DFT results

## (11-20)-oriented rhombohedral intermetallic Fe3Ga2 surface [R-3m, no. 166], 8.1 Å film
DFT (PBEsol) results
γ_surf: 2.04 J m⁻²

## cubic cobalt copper selenide (Co4CuSe8) [F-43m, no. 216], (001) surface, 4.9 Å film
r²SCAN+rVV10 results
remark: doubtful: it includes the strain energy of another functional's geometry
γ_surf: 0.61 J m⁻²

## WNiSi [Pnma], (001) surface, 10.4 Å film
HISS results
remark: doubtful: it includes the strain energy of another functional's geometry
γ_surf: 3.09 J m⁻²

## (010)-oriented monoclinic Sn3HgSbAs surface [P21/m, no. 11], 6.1 Å film
r2SCAN meta-GGA results
γ_surf: 0.38 J m⁻²

## monoclinic tungsten aluminum oxide (WAlO4) [P21/c, no. 14], (010) surface, 9.0 Å film
DFT (PBEsol) results
γ_surf: 1.15 J m⁻²

## V3W5 [P4/mmm], (110) surface, 6.5 Å film
MACE-MPA-0 (machine-learned potential) results
γ_surf: 3.07 J m⁻²

## Ru [R-3m], (0001) surface, 10.7 Å film
r2SCAN meta-GGA results
γ_surf: 2.68 J m⁻²

## tetragonal magnesium zinc oxide (MgZn3O4) [I4/mmm, no. 139], (100) surface, 6.4 Å film
HSE06 hybrid DFT results
γ_surf: 0.76 J m⁻²

## Mn2Ge [I4/mmm], (001) surface, 18.4 Å film
PET-OMat-S (machine-learned potential) results
γ_surf: 0.80 J m⁻²

## (010)-oriented orthorhombic GaIn4P4Sb surface [Imm2, no. 44], 4.2 Å film
TM results
remark: doubtful: it includes the strain energy of another functional's geometry
γ_surf: 0.54 J m⁻²

## (001)-oriented orthorhombic intermetallic Rh4Ni surface [Immm, no. 71], 19.7 Å film
WC results
remark: doubtful: it includes the strain energy of another functional's geometry
γ_surf: 2.79 J m⁻²

## tetragonal calcium ruthenium iridium silicide (CaRuIrSi2) [I-4m2, no. 119], (100) surface, 8.2 Å film
PET-OMat-S (machine-learned potential) results
γ_surf: 1.89 J m⁻²

## tetragonal titanium tantalum niobium nitride (Ti2TaNbN4) [I4/mmm, no. 139], (100) surface, 4.3 Å film
MACE-MPA-0 (machine-learned potential) results
γ_surf: 1.31 J m⁻²

## (110)-oriented tetragonal intermetallic Ba3SrCa2 surface [P4/mmm, no. 123], 6.6 Å film
r2SCAN meta-GGA results
γ_surf: 0.35 J m⁻²

## (110)-oriented tetragonal intermetallic Nb4Mo surface [I4/m, no. 87], 5.1 Å film
DFT-LDA results
remark: doubtful: it includes the strain energy of another functional's geometry
γ_surf: 2.99 J m⁻²

## (11-20)-oriented trigonal intermetallic Pt2Ga2Al surface [P-3m1, no. 164], 12.7 Å film
DFT (PBEsol) results
γ_surf: 1.32 J m⁻²